Simulation summary

formula	symmetry	case	theory	remark	top optical phonon [cm-1]
InSn	P4/mmm	at 3 GPa	r2SCAN	without LO-TO splitting	101